Relaxed structures from a DFT study of SiH3(NiPr2) adsorbed on bare Ti(0001)

They can include metastable forms and reference structures, such as a clean host or a free molecule. Learned potentials proposed many of the starting structures, and made any amorphous part.

A slab (C6H17NSiTi64, net moment 5.7 μB), relaxed in r2SCAN+rVV10 with the first 32 atoms held:
89
Lattice="11.7103 0 0 -5.8552 10.1414 0 0 0 28" pbc="T T F"
Ti 0 1.69 5
Ti 2.928 1.69 5
Ti 5.855 1.69 5
Ti 8.783 1.69 5
Ti -1.464 4.226 5
Ti 1.464 4.226 5
Ti 4.391 4.226 5
Ti 7.319 4.226 5
Ti -2.928 6.761 5
Ti 0 6.761 5
Ti 2.928 6.761 5
Ti 5.855 6.761 5
Ti -4.391 9.296 5
Ti -1.464 9.296 5
Ti 1.464 9.296 5
Ti 4.391 9.296 5
Ti 1.464 0.845 7.313
Ti 4.391 0.845 7.313
Ti 7.319 0.845 7.313
Ti 10.246 0.845 7.313
Ti 0 3.381 7.313
Ti 2.928 3.381 7.313
Ti 5.855 3.381 7.313
Ti 8.783 3.381 7.313
Ti -1.464 5.916 7.313
Ti 1.464 5.916 7.313
Ti 4.391 5.916 7.313
Ti 7.319 5.916 7.313
Ti -2.928 8.451 7.313
Ti 0 8.451 7.313
Ti 2.928 8.451 7.313
Ti 5.855 8.451 7.313
Ti 1.468 4.164 9.719
Ti -0.045 6.798 9.743
Ti 2.945 6.772 9.685
Ti 5.86 6.765 9.703
Ti 1.456 9.286 9.715
Ti -0.016 1.675 9.77
Ti 2.94 1.716 9.796
Ti 5.878 1.701 9.771
Ti 8.799 1.669 9.778
Ti -1.441 4.244 9.774
Ti 7.322 4.234 9.767
Ti 4.371 4.251 9.793
Ti -2.934 6.758 9.774
Ti -4.388 9.295 9.801
Ti -1.439 9.316 9.79
Ti 4.396 9.278 9.795
Ti 1.425 5.853 11.843
Ti 7.327 0.793 11.978
Ti 10.27 0.823 11.988
Ti 1.468 0.864 11.972
Ti 4.394 0.88 11.974
Ti 0.005 3.371 11.965
Ti 5.851 3.395 11.967
Ti 8.782 3.379 11.951
Ti 2.934 3.459 12.045
Ti -1.465 5.915 11.974
Ti 7.278 5.943 11.975
Ti 4.401 6.008 11.982
Ti 2.867 8.42 11.975
Ti 5.853 8.397 12.017
Ti -2.875 8.454 11.972
Ti 0.073 8.464 12.03
H 5.86 6.729 13.047
H 1.505 9.321 13.069
H 1.204 5.764 13.737
Si 2.658 6.437 13.855
H 0.027 7.155 15.222
H 4.734 7.272 15.193
N 2.778 6.728 15.533
H 0.841 4.722 15.712
H 3.547 9.319 15.824
C 4.06 7.232 16.058
H 0.8 8.499 16.073
C 0.488 7.458 16.167
C 1.678 6.563 16.502
C 1.265 5.101 16.646
H 4.803 5.282 16.628
C 3.933 8.653 16.599
H 2.123 4.48 16.906
H -0.275 7.388 16.945
H 4.91 9.024 16.917
C 4.678 6.272 17.07
H 0.507 4.993 17.425
H 5.658 6.637 17.383
H 2.072 6.89 17.468
H 3.264 8.703 17.461
H 4.06 6.174 17.966

A slab (C6H17NSiTi64, net moment 6.7 μB), relaxed in r2SCAN+rVV10 with the first 32 atoms held:
89
Lattice="11.7103 0 0 -5.8552 10.1414 0 0 0 28" pbc="T T F"
Ti 0 1.69 5
Ti 2.928 1.69 5
Ti 5.855 1.69 5
Ti 8.783 1.69 5
Ti -1.464 4.226 5
Ti 1.464 4.226 5
Ti 4.391 4.226 5
Ti 7.319 4.226 5
Ti -2.928 6.761 5
Ti 0 6.761 5
Ti 2.928 6.761 5
Ti 5.855 6.761 5
Ti -4.391 9.296 5
Ti -1.464 9.296 5
Ti 1.464 9.296 5
Ti 4.391 9.296 5
Ti 1.464 0.845 7.313
Ti 4.391 0.845 7.313
Ti 7.319 0.845 7.313
Ti 10.246 0.845 7.313
Ti 0 3.381 7.313
Ti 2.928 3.381 7.313
Ti 5.855 3.381 7.313
Ti 8.783 3.381 7.313
Ti -1.464 5.916 7.313
Ti 1.464 5.916 7.313
Ti 4.391 5.916 7.313
Ti 7.319 5.916 7.313
Ti -2.928 8.451 7.313
Ti 0 8.451 7.313
Ti 2.928 8.451 7.313
Ti 5.855 8.451 7.313
Ti 5.778 1.73 9.709
Ti 8.888 1.742 9.701
Ti -0.005 6.713 9.692
Ti 1.468 9.253 9.658
Ti 0.025 1.641 9.772
Ti 2.958 1.658 9.831
Ti 1.493 4.207 9.772
Ti 7.332 4.164 9.767
Ti -1.465 4.251 9.776
Ti 4.395 4.284 9.795
Ti -2.896 6.756 9.773
Ti 2.907 6.795 9.82
Ti 5.822 6.756 9.78
Ti -4.413 9.257 9.772
Ti -1.445 9.315 9.784
Ti 4.348 9.324 9.795
Ti 7.341 0.939 11.722
Ti 0.007 3.332 11.93
Ti 7.305 5.905 11.921
Ti 0.071 8.35 11.92
Ti 1.491 0.806 11.984
Ti 10.216 0.869 12.023
Ti 2.966 3.401 12.013
Ti 5.847 3.386 11.975
Ti 8.786 3.402 11.984
Ti -1.416 5.944 11.994
Ti 1.428 5.883 12.014
Ti 5.787 8.443 12.001
Ti -2.927 8.475 11.963
Ti 2.879 8.54 12.05
Ti 4.538 0.785 12.08
Ti 4.321 5.967 12.064
H -0.004 6.761 13.041
H 2.888 5.066 13.078
H 4.335 7.653 13.079
Si 1.209 9.818 13.766
H 5.13 0.809 15.121
H 1.988 7.174 15.2
H 3.61 9.171 15.393
N 0.896 9.722 15.447
H -1.619 8.795 15.885
C 5.602 0.326 15.989
H 0.528 7.138 16.191
C 1.574 7.447 16.175
H 6.741 2.109 16.431
C 1.707 8.949 16.404
C 3.168 9.388 16.371
H 9.112 0.319 16.551
C -1.291 9.541 16.612
C 6.042 1.439 16.935
H 2.119 6.892 16.941
H -2.162 10.115 16.936
H 3.748 8.852 17.125
H 5.177 2.021 17.26
H 1.313 9.175 17.399
H -0.893 9.02 17.486
H 6.528 1.041 17.829

A slab (C6H17NSiTi64, net moment 6.8 μB), relaxed in r2SCAN+rVV10 with the first 32 atoms held:
89
Lattice="11.7103 0 0 -5.8552 10.1414 0 0 0 28" pbc="T T F"
Ti 0 1.69 5
Ti 2.928 1.69 5
Ti 5.855 1.69 5
Ti 8.783 1.69 5
Ti -1.464 4.226 5
Ti 1.464 4.226 5
Ti 4.391 4.226 5
Ti 7.319 4.226 5
Ti -2.928 6.761 5
Ti 0 6.761 5
Ti 2.928 6.761 5
Ti 5.855 6.761 5
Ti -4.391 9.296 5
Ti -1.464 9.296 5
Ti 1.464 9.296 5
Ti 4.391 9.296 5
Ti 1.464 0.845 7.313
Ti 4.391 0.845 7.313
Ti 7.319 0.845 7.313
Ti 10.246 0.845 7.313
Ti 0 3.381 7.313
Ti 2.928 3.381 7.313
Ti 5.855 3.381 7.313
Ti 8.783 3.381 7.313
Ti -1.464 5.916 7.313
Ti 1.464 5.916 7.313
Ti 4.391 5.916 7.313
Ti 7.319 5.916 7.313
Ti -2.928 8.451 7.313
Ti 0 8.451 7.313
Ti 2.928 8.451 7.313
Ti 5.855 8.451 7.313
Ti 4.394 4.174 9.694
Ti 2.913 6.759 9.731
Ti 5.888 6.75 9.729
Ti 1.415 9.329 9.682
Ti 4.395 9.3 9.725
Ti -0.013 1.677 9.796
Ti 2.891 1.712 9.776
Ti 5.877 1.707 9.773
Ti 8.787 1.66 9.817
Ti -1.466 4.232 9.781
Ti 7.306 4.236 9.806
Ti 1.487 4.264 9.817
Ti -2.921 6.753 9.803
Ti 0.031 6.761 9.755
Ti -4.364 9.32 9.76
Ti -1.461 9.264 9.764
Ti 4.379 0.833 11.922
Ti 4.391 5.862 11.902
Ti 5.839 8.434 11.931
Ti 2.849 8.51 11.9
Ti 7.292 0.805 12.002
Ti 10.257 0.774 12.036
Ti 1.454 0.851 11.99
Ti 0.013 3.376 11.971
Ti 2.973 3.418 12.004
Ti 5.819 3.402 12.002
Ti 8.775 3.377 11.978
Ti -1.403 5.944 12.004
Ti 7.299 5.942 12.025
Ti 0.036 8.43 12.003
Ti -2.942 8.452 11.978
Ti 1.491 5.995 12.074
H 4.403 4.279 13.037
H 1.47 9.282 13.026
H 0.004 6.797 13.091
Si 4.26 7.594 13.793
H 2.563 5.406 15.17
H 1.595 7.8 15.275
H 6.255 8.266 15.289
N 4.349 7.513 15.499
C 5.607 7.961 16.123
C 2.97 5.562 16.174
H 6.491 5.99 16.172
H 3.871 4.954 16.264
C 2.024 7.895 16.276
C 3.281 7.039 16.396
H 2.251 8.948 16.447
H 4.938 9.995 16.432
H 2.231 5.21 16.897
C 6.315 6.825 16.853
H 1.27 7.574 16.999
C 5.399 9.189 17.006
H 7.277 7.165 17.24
H 3.665 7.149 17.415
H -5.354 9.542 17.392
H 5.727 6.461 17.699
H 4.758 8.965 17.862

A slab (C6H17NSiTi64, net moment 6.1 μB), relaxed in r2SCAN+rVV10 with the first 32 atoms held:
89
Lattice="11.7103 0 0 -5.8552 10.1414 0 0 0 28" pbc="T T F"
Ti 0 1.69 5
Ti 2.928 1.69 5
Ti 5.855 1.69 5
Ti 8.783 1.69 5
Ti -1.464 4.226 5
Ti 1.464 4.226 5
Ti 4.391 4.226 5
Ti 7.319 4.226 5
Ti -2.928 6.761 5
Ti 0 6.761 5
Ti 2.928 6.761 5
Ti 5.855 6.761 5
Ti -4.391 9.296 5
Ti -1.464 9.296 5
Ti 1.464 9.296 5
Ti 4.391 9.296 5
Ti 1.464 0.845 7.313
Ti 4.391 0.845 7.313
Ti 7.319 0.845 7.313
Ti 10.246 0.845 7.313
Ti 0 3.381 7.313
Ti 2.928 3.381 7.313
Ti 5.855 3.381 7.313
Ti 8.783 3.381 7.313
Ti -1.464 5.916 7.313
Ti 1.464 5.916 7.313
Ti 4.391 5.916 7.313
Ti 7.319 5.916 7.313
Ti -2.928 8.451 7.313
Ti 0 8.451 7.313
Ti 2.928 8.451 7.313
Ti 5.855 8.451 7.313
Ti 2.79 1.754 9.619
Ti -1.448 9.119 9.642
Ti 6.005 1.765 9.651
Ti 1.484 4.25 9.735
Ti -0.018 1.649 9.803
Ti 8.827 1.646 9.805
Ti 4.385 4.121 9.808
Ti -1.459 4.228 9.766
Ti 7.293 4.257 9.814
Ti 2.924 6.744 9.771
Ti -2.981 6.766 9.781
Ti 0.07 6.766 9.808
Ti 5.859 6.763 9.766
Ti -4.302 9.321 9.787
Ti 1.391 9.333 9.785
Ti 4.397 9.317 9.786
Ti 4.375 0.85 11.498
Ti 4.412 5.87 11.944
Ti -1.478 5.961 11.934
Ti 2.888 8.454 11.932
Ti 1.501 0.822 12.042
Ti 7.281 0.858 12.021
Ti 8.804 3.347 11.985
Ti 0.023 3.382 11.998
Ti 1.481 5.835 12.032
Ti 7.309 5.927 12.002
Ti -2.868 8.521 12.049
Ti 5.887 8.502 11.972
Ti 10.283 0.864 12.087
Ti 2.891 3.279 12.053
Ti 5.818 3.302 12.061
Ti -0.026 8.507 12.052
H -1.439 2.582 13.07
H 1.46 4.166 13.088
H -5.818 10.131 13.087
Si 3.952 0.891 13.743
H -2.645 8.371 15.015
H 3.064 2.941 15.099
N 3.6 0.973 15.412
H -0.264 9.204 15.514
H 1 1.738 15.64
H -4.024 9.117 15.839
C 3.08 2.244 15.951
C -2.985 8.808 15.963
C 1.643 2.106 16.443
C -2.1 9.989 16.35
C -0.638 9.569 16.476
H 5.012 2.975 16.594
H -2.935 8.019 16.717
H 5.84 0.269 16.781
H 1.262 3.074 16.773
C 4.008 2.842 17.003
H -0.527 8.764 17.205
H 3.421 0.208 17.327
H 1.573 1.415 17.287
H 3.634 3.815 17.324
H 4.078 2.205 17.888

A slab (C6H17NSiTi64, net moment 3.6 μB), relaxed in r2SCAN+rVV10 with the first 32 atoms held:
89
Lattice="11.7103 0 0 -5.8552 10.1414 0 0 0 28" pbc="T T F"
Ti 0 1.69 5
Ti 2.928 1.69 5
Ti 5.855 1.69 5
Ti 8.783 1.69 5
Ti -1.464 4.226 5
Ti 1.464 4.226 5
Ti 4.391 4.226 5
Ti 7.319 4.226 5
Ti -2.928 6.761 5
Ti 0 6.761 5
Ti 2.928 6.761 5
Ti 5.855 6.761 5
Ti -4.391 9.296 5
Ti -1.464 9.296 5
Ti 1.464 9.296 5
Ti 4.391 9.296 5
Ti 1.464 0.845 7.313
Ti 4.391 0.845 7.313
Ti 7.319 0.845 7.313
Ti 10.246 0.845 7.313
Ti 0 3.381 7.313
Ti 2.928 3.381 7.313
Ti 5.855 3.381 7.313
Ti 8.783 3.381 7.313
Ti -1.464 5.916 7.313
Ti 1.464 5.916 7.313
Ti 4.391 5.916 7.313
Ti 7.319 5.916 7.313
Ti -2.928 8.451 7.313
Ti 0 8.451 7.313
Ti 2.928 8.451 7.313
Ti 5.855 8.451 7.313
Ti -0.024 1.645 9.738
Ti 5.93 1.714 9.735
Ti -1.482 4.24 9.731
Ti 2.881 6.793 9.675
Ti 5.874 6.752 9.738
Ti -1.475 9.25 9.748
Ti 8.8 1.667 9.772
Ti 2.863 1.759 9.768
Ti 4.364 4.12 9.764
Ti 1.565 4.259 9.823
Ti 7.273 4.253 9.763
Ti 0.03 6.701 9.782
Ti -2.945 6.753 9.793
Ti -4.355 9.313 9.766
Ti 1.456 9.319 9.77
Ti 4.395 9.283 9.755
Ti 4.405 0.885 11.822
Ti 1.45 0.859 11.946
Ti 0.009 3.39 11.863
Ti 8.757 3.383 11.925
Ti 4.333 5.877 11.873
Ti 0.006 8.438 11.948
Ti 2.95 8.424 11.947
Ti 5.872 8.446 11.936
Ti 10.235 0.821 11.981
Ti 7.329 0.851 11.987
Ti 5.854 3.425 12.042
Ti -1.458 5.911 11.959
Ti 7.272 5.908 12.012
Ti -2.933 8.443 11.982
Ti 1.55 5.952 12.054
Ti 2.897 3.381 12.341
H 3.051 6.797 12.983
H 4.152 1.548 14.11
H 5.8 3.42 14.075
Si 4.614 4.436 14.083
H 1.147 5.111 14.136
H 1.681 1.117 14.545
N 3.231 3.316 14.638
C 3.652 1.923 15.022
C 1.656 5.23 15.111
H 2.418 6.007 15.051
C 2.474 1.003 15.297
H 4.866 5.303 15.272
H -3.043 10.107 15.275
H 1.353 3.187 15.538
C 2.198 3.883 15.567
H 0.882 5.559 15.805
H 5.223 0.834 15.989
C 4.707 1.788 16.126
H 5.458 2.576 16.077
H 2.024 1.188 16.275
C 2.663 4.009 17.021
H 4.274 1.786 17.125
H 3.602 4.56 17.088
H 2.797 3.041 17.496
H 1.909 4.551 17.593

A slab (C6H17NSiTi64, net moment 7 μB), relaxed in r2SCAN+rVV10 with the first 32 atoms held:
89
Lattice="11.7103 0 0 -5.8552 10.1414 0 0 0 28" pbc="T T F"
Ti 0 1.69 5
Ti 2.928 1.69 5
Ti 5.855 1.69 5
Ti 8.783 1.69 5
Ti -1.464 4.226 5
Ti 1.464 4.226 5
Ti 4.391 4.226 5
Ti 7.319 4.226 5
Ti -2.928 6.761 5
Ti 0 6.761 5
Ti 2.928 6.761 5
Ti 5.855 6.761 5
Ti -4.391 9.296 5
Ti -1.464 9.296 5
Ti 1.464 9.296 5
Ti 4.391 9.296 5
Ti 1.464 0.845 7.313
Ti 4.391 0.845 7.313
Ti 7.319 0.845 7.313
Ti 10.246 0.845 7.313
Ti 0 3.381 7.313
Ti 2.928 3.381 7.313
Ti 5.855 3.381 7.313
Ti 8.783 3.381 7.313
Ti -1.464 5.916 7.313
Ti 1.464 5.916 7.313
Ti 4.391 5.916 7.313
Ti 7.319 5.916 7.313
Ti -2.928 8.451 7.313
Ti 0 8.451 7.313
Ti 2.928 8.451 7.313
Ti 5.855 8.451 7.313
Ti 1.481 4.207 9.721
Ti 2.926 6.761 9.656
Ti 5.876 6.784 9.749
Ti 1.409 9.325 9.74
Ti 4.458 9.309 9.745
Ti 8.771 1.635 9.781
Ti -0.014 1.707 9.772
Ti 2.937 1.685 9.792
Ti 5.877 1.696 9.781
Ti -1.439 4.226 9.758
Ti 4.362 4.193 9.774
Ti 7.281 4.241 9.766
Ti -2.923 6.727 9.764
Ti 0.038 6.776 9.79
Ti -4.386 9.262 9.783
Ti -1.455 9.256 9.808
Ti 2.924 8.54 11.845
Ti 1.443 0.808 11.949
Ti 8.784 3.376 11.915
Ti 4.397 5.941 11.88
Ti 4.425 0.82 11.991
Ti 10.218 0.849 12
Ti 0.043 3.41 11.974
Ti 2.874 3.383 12.038
Ti 5.832 3.375 11.969
Ti -1.443 5.939 11.96
Ti 1.549 5.868 11.979
Ti 7.314 5.922 11.972
Ti -2.933 8.42 11.976
Ti 5.807 8.431 12.034
Ti 7.306 0.826 12.052
Ti 0.07 8.445 12.063
H 1.416 4.235 13.05
H 2.933 10.094 13.01
H -0.013 10.139 13.083
Si 3.019 6.973 13.779
H 4.547 8.633 15.137
H 3.012 4.275 15.333
H 0.863 5.709 15.313
N 3.298 7.029 15.467
C 4.162 8.092 16.012
H 5.934 6.857 16.12
C 3.255 4.698 16.311
C 1.157 6.094 16.295
H 2.553 9.517 16.251
H 4.341 4.712 16.411
C 2.676 6.105 16.433
H 0.748 7.1 16.399
C 5.36 7.525 16.765
C 3.367 9.095 16.844
H 2.839 4.041 17.078
H 0.708 5.449 17.053
H 6.014 8.336 17.093
H 4.014 9.91 17.173
H 2.918 6.487 17.429
H 5.054 6.969 17.654
H 2.94 8.631 17.736

A slab (C6H17NSiTi64, net moment 0.6 μB), relaxed in r2SCAN+rVV10 with the first 32 atoms held:
89
Lattice="11.7103 0 0 -5.8552 10.1414 0 0 0 28" pbc="T T F"
Ti 0 1.69 5
Ti 2.928 1.69 5
Ti 5.855 1.69 5
Ti 8.783 1.69 5
Ti -1.464 4.226 5
Ti 1.464 4.226 5
Ti 4.391 4.226 5
Ti 7.319 4.226 5
Ti -2.928 6.761 5
Ti 0 6.761 5
Ti 2.928 6.761 5
Ti 5.855 6.761 5
Ti -4.391 9.296 5
Ti -1.464 9.296 5
Ti 1.464 9.296 5
Ti 4.391 9.296 5
Ti 1.464 0.845 7.313
Ti 4.391 0.845 7.313
Ti 7.319 0.845 7.313
Ti 10.246 0.845 7.313
Ti 0 3.381 7.313
Ti 2.928 3.381 7.313
Ti 5.855 3.381 7.313
Ti 8.783 3.381 7.313
Ti -1.464 5.916 7.313
Ti 1.464 5.916 7.313
Ti 4.391 5.916 7.313
Ti 7.319 5.916 7.313
Ti -2.928 8.451 7.313
Ti 0 8.451 7.313
Ti 2.928 8.451 7.313
Ti 5.855 8.451 7.313
Ti 0.016 1.705 9.767
Ti 2.941 1.684 9.772
Ti 5.845 1.683 9.77
Ti 8.772 1.707 9.768
Ti -1.465 4.202 9.785
Ti 1.447 4.225 9.779
Ti 4.394 4.238 9.77
Ti 7.34 4.223 9.779
Ti -2.93 6.77 9.767
Ti 0.008 6.766 9.767
Ti 2.932 6.755 9.777
Ti 5.853 6.757 9.777
Ti -4.396 9.295 9.772
Ti -1.463 9.299 9.78
Ti 1.473 9.296 9.77
Ti 4.394 9.289 9.762
Ti 10.245 0.846 11.93
Ti -1.465 5.917 11.948
Ti 1.464 0.846 11.964
Ti 4.39 0.845 11.989
Ti 7.316 0.846 11.96
Ti -0.003 3.379 12.002
Ti 2.925 3.384 11.96
Ti 5.855 3.383 11.959
Ti 8.782 3.379 12.008
Ti 1.463 5.919 11.974
Ti 4.39 5.921 11.987
Ti 7.318 5.92 11.97
Ti -2.93 8.456 11.976
Ti 0.001 8.456 11.974
Ti 2.928 8.454 11.971
Ti 5.853 8.454 11.972
H 8.866 2.581 14.53
H -0.147 2.582 14.587
H 10.209 0.915 14.745
H 3.192 8.901 15.032
H -0.246 4.265 15.14
H 8.95 4.272 15.071
H 5.699 9.003 15.074
C 8.931 3.234 15.416
C -0.247 3.224 15.475
H 8.075 0.098 15.674
H 0.675 0.289 15.72
C 10.221 0.44 15.739
C 3.143 9.672 15.81
C 5.661 9.782 15.845
H 8.02 3.077 15.996
H 0.632 3.054 16.098
C -1.532 2.899 16.236
N 10.17 1.52 16.735
H 3.09 9.154 16.772
H 5.735 9.294 16.819
H -1.547 3.543 17.123
Si 9.737 1.233 18.374
H 8.269 1.214 18.649
H 4.419 10.061 18.809
H 10.325 2.324 19.19

A slab (C6H17NSiTi64, net moment 0.6 μB), relaxed in r2SCAN+rVV10 with the first 32 atoms held:
89
Lattice="11.7103 0 0 -5.8552 10.1414 0 0 0 28" pbc="T T F"
Ti 0 1.69 5
Ti 2.928 1.69 5
Ti 5.855 1.69 5
Ti 8.783 1.69 5
Ti -1.464 4.226 5
Ti 1.464 4.226 5
Ti 4.391 4.226 5
Ti 7.319 4.226 5
Ti -2.928 6.761 5
Ti 0 6.761 5
Ti 2.928 6.761 5
Ti 5.855 6.761 5
Ti -4.391 9.296 5
Ti -1.464 9.296 5
Ti 1.464 9.296 5
Ti 4.391 9.296 5
Ti 1.464 0.845 7.313
Ti 4.391 0.845 7.313
Ti 7.319 0.845 7.313
Ti 10.246 0.845 7.313
Ti 0 3.381 7.313
Ti 2.928 3.381 7.313
Ti 5.855 3.381 7.313
Ti 8.783 3.381 7.313
Ti -1.464 5.916 7.313
Ti 1.464 5.916 7.313
Ti 4.391 5.916 7.313
Ti 7.319 5.916 7.313
Ti -2.928 8.451 7.313
Ti 0 8.451 7.313
Ti 2.928 8.451 7.313
Ti 5.855 8.451 7.313
Ti -0.008 1.682 9.77
Ti 2.93 1.701 9.772
Ti 5.859 1.683 9.771
Ti 8.792 1.69 9.776
Ti -1.47 4.242 9.78
Ti 1.477 4.216 9.77
Ti 4.39 4.224 9.78
Ti 7.318 4.215 9.767
Ti -0.007 6.74 9.767
Ti -2.905 6.77 9.785
Ti 2.928 6.767 9.772
Ti 5.849 6.759 9.767
Ti -4.38 9.28 9.779
Ti -1.481 9.3 9.767
Ti 1.474 9.297 9.761
Ti 4.395 9.3 9.778
Ti 7.319 5.916 11.95
Ti 0.001 8.452 11.929
Ti 1.462 0.844 11.961
Ti 4.391 0.847 11.964
Ti 7.318 0.844 11.968
Ti 10.243 0.843 11.986
Ti -0.003 3.38 11.96
Ti 2.928 3.381 11.989
Ti 5.852 3.377 11.974
Ti 8.781 3.38 11.973
Ti -1.462 5.919 12.008
Ti 1.464 5.914 11.959
Ti 4.387 5.917 11.976
Ti 5.852 8.45 11.972
Ti -2.924 8.453 12.002
Ti 2.925 8.453 11.974
H -0.79 6.45 14.541
H -2.173 8.764 14.576
H -0.048 8.464 14.74
H 2.397 8.581 15.031
H 6.876 0.537 15.051
H -2.278 5.654 15.097
H -3.566 7.815 15.133
C -1.378 6.179 15.432
C -2.675 8.355 15.466
H 5.222 0.521 15.691
H 1.749 7.065 15.688
C 0.351 8.729 15.734
C 6.225 0.111 15.823
C 1.761 8.15 15.813
H -0.77 5.488 16.02
H -2.986 9.201 16.08
C -1.735 7.43 16.239
N -0.552 8.14 16.733
H 6.602 0.435 16.796
H 2.229 8.382 16.774
H -2.281 7.094 17.129
Si -0.091 7.938 18.377
H 0.666 6.686 18.676
H 0.768 9.073 18.797
H -1.333 7.906 19.19

A slab (C6H17NSiTi64, net moment 6.3 μB), relaxed in r2SCAN+rVV10 with the first 32 atoms held:
89
Lattice="11.7103 0 0 -5.8552 10.1414 0 0 0 28" pbc="T T F"
Ti 0 1.69 5
Ti 2.928 1.69 5
Ti 5.855 1.69 5
Ti 8.783 1.69 5
Ti -1.464 4.226 5
Ti 1.464 4.226 5
Ti 4.391 4.226 5
Ti 7.319 4.226 5
Ti -2.928 6.761 5
Ti 0 6.761 5
Ti 2.928 6.761 5
Ti 5.855 6.761 5
Ti -4.391 9.296 5
Ti -1.464 9.296 5
Ti 1.464 9.296 5
Ti 4.391 9.296 5
Ti 1.464 0.845 7.313
Ti 4.391 0.845 7.313
Ti 7.319 0.845 7.313
Ti 10.246 0.845 7.313
Ti 0 3.381 7.313
Ti 2.928 3.381 7.313
Ti 5.855 3.381 7.313
Ti 8.783 3.381 7.313
Ti -1.464 5.916 7.313
Ti 1.464 5.916 7.313
Ti 4.391 5.916 7.313
Ti 7.319 5.916 7.313
Ti -2.928 8.451 7.313
Ti 0 8.451 7.313
Ti 2.928 8.451 7.313
Ti 5.855 8.451 7.313
Ti 2.797 6.849 9.644
Ti 5.993 6.833 9.619
Ti 0.005 1.676 9.717
Ti 4.383 4.044 9.658
Ti -4.403 9.338 9.725
Ti 2.854 1.686 9.809
Ti 5.93 1.686 9.803
Ti 8.779 1.68 9.772
Ti -1.454 4.228 9.767
Ti 1.532 4.272 9.81
Ti 7.223 4.274 9.788
Ti -2.921 6.705 9.822
Ti -0.022 6.719 9.798
Ti 4.4 9.219 9.799
Ti -1.463 9.278 9.759
Ti 1.489 9.334 9.813
Ti 4.399 5.928 11.501
Ti 4.401 0.866 11.933
Ti 8.736 3.419 11.921
Ti 1.386 0.799 12.035
Ti 10.251 0.82 11.993
Ti 0.035 3.328 11.965
Ti 2.954 3.417 12.049
Ti -1.45 5.901 12.015
Ti 1.56 5.948 12.048
Ti 0.009 8.433 11.958
Ti 5.883 8.383 12.022
Ti -2.988 8.477 11.972
Ti 7.38 0.824 12.056
Ti 5.802 3.416 12.056
Ti 7.213 5.917 12.062
Ti 2.983 8.42 12.078
H -0.039 1.681 13.056
H -4.422 9.269 13.075
H 2.986 10.127 13.099
Si 4.585 6.304 13.746
H 7.279 5.566 14.959
H 3.304 8.119 15.114
N 4.729 6.658 15.409
H 5.358 3.974 15.538
H 5.407 9.286 15.567
H 7.361 7.162 15.729
C 7.103 6.114 15.895
C 3.92 7.764 15.954
C 5.648 5.966 16.33
C 4.788 8.937 16.397
C 5.266 4.498 16.494
H 7.78 5.695 16.642
H 2.324 6.491 16.67
H 4.162 9.767 16.73
H 4.234 4.398 16.834
C 2.964 7.292 17.044
H 5.924 4.003 17.212
H 5.444 8.661 17.226
H 5.54 6.457 17.302
H 2.33 8.118 17.372
H 3.503 6.922 17.92

A slab (C6H17NSiTi64, net moment 12.1 μB), relaxed in rev-vdW-DF2 with the first 32 atoms held:
89
Lattice="11.6682 0 0 -5.8341 10.1049 0 0 0 27.8992" pbc="T T F"
Ti 0 1.684 4.982
Ti 2.917 1.684 4.982
Ti 5.834 1.684 4.982
Ti 8.751 1.684 4.982
Ti -1.459 4.211 4.982
Ti 1.459 4.211 4.982
Ti 4.375 4.211 4.982
Ti 7.293 4.211 4.982
Ti -2.917 6.737 4.982
Ti 0 6.737 4.982
Ti 2.917 6.737 4.982
Ti 5.834 6.737 4.982
Ti -4.375 9.262 4.982
Ti -1.459 9.262 4.982
Ti 1.459 9.262 4.982
Ti 4.375 9.262 4.982
Ti 1.459 0.842 7.287
Ti 4.375 0.842 7.287
Ti 7.293 0.842 7.287
Ti 10.209 0.842 7.287
Ti 0 3.369 7.287
Ti 2.918 3.369 7.287
Ti 5.834 3.369 7.287
Ti 8.751 3.369 7.287
Ti -1.459 5.895 7.287
Ti 1.459 5.895 7.287
Ti 4.375 5.895 7.287
Ti 7.293 5.895 7.287
Ti -2.917 8.421 7.287
Ti 0 8.421 7.287
Ti 2.918 8.421 7.287
Ti 5.834 8.421 7.287
Ti 2.924 1.755 9.648
Ti 1.521 4.191 9.645
Ti 7.26 4.159 9.642
Ti 5.769 6.745 9.646
Ti -0.058 1.653 9.68
Ti 5.84 1.657 9.687
Ti 8.791 1.691 9.692
Ti 4.362 4.211 9.702
Ti -1.53 4.316 9.684
Ti -0.026 6.639 9.655
Ti -2.804 6.806 9.727
Ti 2.896 6.769 9.681
Ti -4.324 9.158 9.69
Ti -1.559 9.303 9.65
Ti 1.467 9.268 9.67
Ti 4.386 9.307 9.692
Ti -0.01 3.416 11.744
Ti 7.346 5.921 11.716
Ti -0.077 8.372 11.703
Ti 1.498 0.803 11.753
Ti 4.335 0.827 11.808
Ti 7.32 0.837 11.837
Ti 5.837 3.369 11.841
Ti 8.765 3.417 11.819
Ti 1.434 5.863 11.8
Ti 4.377 5.893 11.847
Ti 2.935 8.431 11.845
Ti 5.878 8.405 11.818
Ti 10.205 0.835 11.918
Ti 2.916 3.362 11.892
Ti -1.423 5.899 12.172
Ti -2.872 8.43 12.157
H -0.584 6.448 14.152
H -1.95 8.854 14.164
H -2.251 5.641 14.272
H -3.496 7.847 14.301
H 0.06 8.409 14.66
C -1.401 6.102 14.838
C -2.656 8.329 14.859
H 6.959 0.398 15.402
H 2.407 8.311 15.378
H -0.963 5.31 15.46
H -3.094 9.109 15.497
C -1.903 7.281 15.691
C 0.274 8.53 15.742
H 5.215 0.415 15.774
H 1.582 6.778 15.756
C 1.621 7.851 15.998
C 0.338 10.034 16.015
H -2.637 6.864 16.405
N -0.835 7.885 16.484
H 6.401 0.127 17.074
H 1.927 7.957 17.052
Si -0.72 7.5 18.172
H -0.06 6.186 18.473
H -2.115 7.432 18.698
H 0.057 8.562 18.869
